Computed values

crystal	symmetry	method	result
Zr2MnSi2	P4/mbm, #127	r2SCAN meta-GGA	quadrupole coupling size (Mn) 5.54 MHz; highest NQR line (Mn) 1.66 MHz; field gradient Vzz (Si) -2.27 ×10²¹ V/m²; field gradient's asymmetry (Si) 0.57
Sc4MgRh3	P4/mmm, #123	r2SCAN meta-GGA	shear modulus 34.9 GPa; Young's modulus 94.8 GPa; Poisson ratio 0.36; density 6.01 g/cm³; hydrostatic bulk modulus 113 GPa; universal anisotropy index 0.76